First-principles data

Q: What does r2SCAN on HSE06 geometries give for a Zr atom occupying an Al lattice site complexed with a Zn atom occupying an Al lattice site in Al1 N1 (charge -1, spin 1/2, about Cs symmetry, nucleus: N with 3 Al at 1.84 to 1.87 Å and 1 Zr at 2.13 Å, 2.13 Å from the atom with the most spin, mean of 2 alike)?
A: The quadrupole coupling eQVzz/h of ¹⁴N is -0.70 MHz and the net spin on the atom (in its Voronoi cell) is 0.048 electrons.